PBEsol on HSE06 geometries run on zincblende GaP, Cd on the Ga site next to Cd on the Ga site (Cd_Ga–Cd_Ga), charge -1, spin 1/2, about C2v symmetry, nucleus: Cd with 4 P at 2.48 to 2.52 Å, part of the defect, 2.52 Å from the atom with the most spin, mean of 2 alike (remark: the isotropic part lacks core polarization) finished: ¹¹¹Cd isotropic hyperfine coupling constant = 46.1 MHz, ¹¹¹Cd dipolar hyperfine constant A_dip (A∥ = A_iso + 2A_dip) = -20.1 MHz
DFT (r2SCAN) run on N on the Si site near the interface of HfO2 on Si(001), 1.8 Å into the silicon from its upper (001) interface with HfO2 (interface 1) (remark: one site in one model; one charge is only metastable; includes a wider rearrangement of the stack; its rebonding leaves an atom further out short of a bond; the same calculation in HSE06 missed its lab check) finished: defect level (-1/-2) above EV of silicon = 2.40 eV
optB88-vdW//rev-vdW-DF2 run on surface step HCl_ads → Cl_ads + H_ads on Al3Ta(110) (Al-terminated) with 9.3 C per nm² preadsorbed, supercell area of 1.4 nm² (remark: the same calculation in rev-vdW-DF2 missed its lab check on clean surfaces' barriers; the layer has a lower arrangement that the search missed; the barrier may be far too high, as the path may not begin at the reactant's lowest pose; the surface itself rearranges; the layer rearranges into a higher form than its reference, and a lower one may exist; the search may have missed a lower arrangement of the layer; may include a further rebuilding of the surface; any barrier to entering the layer is left out) finished: ETS relative to the gas-phase reactant = 0.06 eV
r2SCAN+rVV10 run on α-cristobalite SiO2(101) with 4.9 single silanols per nm², band of the O-H stretch of hydrogen-bonded OH bonded to Si (2 modes per cell) at the reacting site before the step B-O-H* + HfCl4 → B-O-HfCl3* + HCl (earlier: BCl3 binds at O-H and loses Cl as HCl, then H2O replaces the grafted group's Cl with OH, releasing HCl (twice)), 1.6 nm² cell finished: mean bond distance of the stretching bonds = 0.972 angstrom, longitudinal interatomic force constant (Cartesian IFC) of the bond = 44.3 eV/Å², hydrogen-bonded H···O separation = 1.84 angstrom
DFT (r2SCAN) run on MgF2 (P42/mnm), rutile-type, [110] uniaxial tension, all other stress components relaxed (remark: past the first instability in r2SCAN) finished: smallest Christoffel matrix eigenvalue ρv² over all directions at 10% tensile strain = 20.7 GPa, smallest Christoffel matrix eigenvalue ρv² over all directions at 12.5% tensile strain = 19.0 GPa
optB88-vdW//rev-vdW-DF2 run on the reaction CH3CH2OH* → CH3CHOH* + H* on Ru(0001) precovered with 1.3 hfac per nm², 1.59 nm² cell, hfac: hexafluoroacetylacetonate (remark: the same calculation in rev-vdW-DF2 missed its lab check on clean surfaces' barriers) finished: activation energy from the adsorbed reactant = 1.02 eV, reverse barrier referenced to the products adsorbed separately = 0.83 eV
r2SCAN on HSE06 geometries run on 4H-SiC (P63mc), Si vacancy next to vanadium on the Si site, 4H polytype, charge -1, spin 1, on the hexagonal site of Si and the quasi-cubic site of Si, about Cs symmetry, nucleus: C with 3 Si at 1.84 Å, with the most spin (remark: in a test radical the isotropic part was over 25% off the all-electron value) finished: A_iso(¹³C) = 85.3 MHz, axial component b of the carbon-13 hyperfine tensor (A∥ = a + 2b) = 26.8 MHz
r2SCAN+rVV10 run on a rearranged form of fluorinated α-Al2O3(1-102), with terminal F and bridging F, after replacing 3.3 O per nm² by 2 F each, 1.22 nm² cell (remark: a rebuilt layer, which a real surface needn't reach) finished: mean net atomic charge (Bader) before modification, surface Al that gains 1 added F neighbours = 2.61 e, mean atoms-in-molecules (AIM) Bader charge after the modification for surface Al having 1 added F in its coordination shell = 2.62 e, average intact back-bond distance to F and O prior to modification, for surface Al subsequently coordinated by 1 added F = 1.819 angstrom, bond distance averaged over the intact back bonds from surface Al carrying 1 added F to its F and O neighbors, after modification = 1.857 angstrom
RPBE run on Zn_2/TaC(100) (clean surface), lowest-energy structure found, unreacted with the surface (remark: the same calculation in r2SCAN+rVV10 missed its lab check) finished: energy per atom to break the cluster up completely into isolated adatoms on the surface = 0.18 eV, detachment energy of one atom to an isolated adatom = 0.35 eV, excess energy per atom relative to the bulk metal = 0.47 eV, Eb/n relative to isolated gas-phase atoms (positive = bound) = 0.27 eV
r2SCAN ΔSCF on r2SCAN+rVV10 geometries run on β-Si3N4(0001) slab terminated by 6.0 NH2 and 6.0 NH per square nanometer of surface, C atom (in a molecule with no bond to the surface; bonded to 3 H and C; one of 4 alike) of intact adsorbed Zr(NEtMe)4, areal coverage of 0.67 per square nanometer (remark: its lab check passed, but had no case like this) finished: C 1s BE (vs. E_vac of the adsorbate-free surface, one-point calibration to experiment) = 289.28 eV
rev-vdW-DF2 run on reaction Ni(CO)* → Ni* + CO* on Si-terminated NiSi2(111) precovered with 10.4 Si per nm², supercell area of 1.15 nm² (remark: this method puts whole depositions too far uphill) finished: ΔE of reaction with adsorbates at infinite separation = 1.22 eV
transition-state theory on RPBE//r2SCAN+rVV10 run on bare bixbyite In2O3(111) slab, etch step CCl4(g) → CCl3 (near the surface, with no covalent bond to it) + Cl (on 2 In), where the CCl3 is held as a cation (CCl4 breaking its C-Cl bond), cell area 1.78 nm² (remark: not checked against measurements) finished: log10 of the elementary-step rate per free surface site in s⁻¹ from the gas at p = 1 Torr and T = 250 °C = -5.5, log10 of the elementary-step rate per free surface site in s⁻¹ from the gas at p = 1 Torr and T = 600 °C = -2.3
PBEsol on r2SCAN+rVV10 geometries run on shorted metal-ferroelectric-metal structure of Pca2_1 ZrO2(001) with Mo(110) as top and bottom electrodes, 8 cation planes thick, bcc Mo strained to fit the film, abrupt single-domain model, polarization counted from cubic fluorite, with 1/2 N added for each outermost cation at its top interface, polarized away from the top interface (remark: not checked against measurements) finished: Φn(top interface) − Φn(stoichiometric top interface) = 0.09 eV
r2SCAN+rVV10//rev-vdW-DF2 run on MoI4 adsorbed on Si-terminated tetragonal MoSi2(112) precovered with 7.3 H per nm², 1.24 nm² cell (remark: the same calculation in rev-vdW-DF2 missed its lab check on clean surfaces; the surface itself rearranges; the layer rearranges into a higher form than its reference, and a lower one may exist; it may split as it lands; an adsorbed state may be short-lived) finished: adsorption energy difference from the bare surface (positive if weaker) = 1.44 eV
rev-vdW-DF2 run on the reaction Al(N(CH3)2)3* + RuCl4* → Al(N(CH3)2)3Cl* + RuCl3* on Al/Ru-terminated RuAl(110) (remark: this method missed its lab check; further bonds break past the saddle) finished: activation energy relative to the separately adsorbed reactants = 1.06 eV
hybrid DFT (HSE06) run on ordered Hf0.5Zr0.5O2 (Pc), W on the Hf site next to F on the O site (W_Hf–F_O), polar orthorhombic phase, Hf and Zr in alternate (001) planes, charge 0, spin 3/2, on the O site with 2 Hf and 1 Zr at a mean 2.11 Å, about C1 symmetry, nucleus: O with 2 Zr at 2.01 to 2.14 Å and 1 W at 2.06 Å, 2.06 Å from the atom with the most spin (remark: the sign means little, as η is near 1) finished: ¹⁷O quadrupolar coupling constant CQ = -2.13 MHz, asymmetry parameter η = 1
RPBE on r2SCAN geometries run on NbB2 (P6/mmm), Rh diffusion by exchange with a vacancy, substituting for Nb, as a complex with a vacant Nb site (remark: the same calculation in r2SCAN missed its lab check) finished: extrinsic diffusion activation energy (fixed vacancy concentration) = 4.52 eV
rev-vdW-DF2//r2SCAN+rVV10 run on ScF3(100) slab at its fivefold-coordinated site, reaction Sc* + 3 F* + 2 CF3COOH(g) → Sc vacancy + ScF(CF3COO)2(g) + 2 HF(g) at a top Sc atom (originally bonded to 5 F), 1.62 nm² supercell (remark: r2SCAN+rVV10 missed its lab check on which materials etch; includes a rearrangement of the surface; the vacancy's form may be peculiar to r2SCAN+rVV10) finished: ΔE_overall per atom removed = 4.71 eV
DFT (r2SCAN) run on Pd2Al3 (P-3m1), D5₁₃ lattice, pulled along [2-1-10], other five stress components held at zero (remark: past the first instability in r2SCAN) finished: lowest vibrational frequency of a small supercell strained 15% in tension (rigid translations removed, imaginary shown as negative) = -1.32 THz, lowest vibrational frequency of a small supercell strained 17.5% in tension (rigid translations removed, imaginary shown as negative) = -2.36 THz
r2SCAN molecular dynamics run on WS2, S primary knock-on atom (PKA), 2H phase, CN = 3 (W), 150-atom supercell, T = 0 K, r2SCAN+rVV10 lattice parameters, v₀ ∥ [0.8 -1 0.2 -0.14], 60° from a bond axis, miss distance 1.4 Å to the S atom 2.8 Å ahead, single MD trajectory, 14.3 eV PKA finished: potential energy relative to the perfect crystal at 3.65 fs = 0.69 eV, potential energy relative to the perfect crystal at 6.16 fs = 1.73 eV, potential energy relative to the perfect crystal at 8.78 fs = 3.05 eV, potential energy relative to the perfect crystal at 11.56 fs = 4.42 eV, potential energy relative to the perfect crystal at 17.73 fs = 6.57 eV, potential energy relative to the perfect crystal at 26.43 fs = 7.45 eV
harmonic transition-state theory on rev-vdW-DF2 run on reaction CH3* → CH2* + H* on Si-terminated PtSi(011) (axes b < a < c) precovered with 3.8 CH3 per nm², supercell area of 1.58 nm² (remark: this method missed its lab check on clean surfaces' barriers) finished: log10 of the rate constant of the forward reaction in s⁻¹ at 200 °C = -5.8, log10 of the rate constant of the forward reaction in s⁻¹ at 300 °C = -2.6, log10 of the rate constant of the forward reaction in s⁻¹ at 400 °C = -0.4, log₁₀(k_−1/s⁻¹), reverse step, per site with θ = 1 for each reacting adsorbate, T = 300 °C = 3.8
RPBE on rescaled PBEsol geometries run on Pt (Fm-3m), isolated 0.68 nm thick (111) slab, slab of 3 atomic layers, ordered F adlayer (7.5 atoms/nm²) on the top surface, 300 K, transport along [10-1] (remark: not checked against measurements) finished: width-normalized ballistic conductance at ΔEF = -0.2 eV = 13.0 G₀/nm, width-normalized ballistic conductance at ΔEF = -0.1 eV = 13.2 G₀/nm, width-normalized ballistic conductance at ΔEF = +0.1 eV = 12.0 G₀/nm, width-normalized ballistic conductance at ΔEF = +0.2 eV = 11.1 G₀/nm
DD-r2SCAN + one-dimensional multiphonon theory with HSE06 coupling run on monoclinic ZrO2 (P21/c), Fe on Zr's site, net spin 4 μB at charge 0 and 5 μB at charge -1 (remark: the spin is unsure; the host also self-traps holes; from an extrapolated curve; near or past the s-wave limit, so it only shows fast capture; such values missed their lab check badly, and real capture can be far faster) finished: σp (direct multiphonon, 300 K, q = -1) = 3.7e-14 cm²
r2SCAN+rVV10 run on amorphous La2Si2O7, one He atom, at one cell's bottleneck, in a ring of 3 La, 1 Si and 4 O atoms, centred 1.87 Å from the nearest atom of the undisturbed glass, closest contact He to O 2.09 Å (remark: a learned potential made the glass) finished: distance covered in the barrier-crossing hop = 4.5 angstrom, max. net displacement of a matrix atom in the diffusion jump = 0.7 angstrom, Em of that single hop from its higher-energy site (coarser settings) = 0.14 eV, barrier height of that single hop above the lower of its two minima, at coarser numerical settings = 0.94 eV